Simulation summary

Formula & Symmetry & Theory & no(589 nm) & Index of refraction along c at a wavelength of 589 nm \\
\hline
Mg1 Si1 Sr1 & P6_3/mmc & r²SCAN shifted to the HSE06 gap & 4.01 & 2.39 \\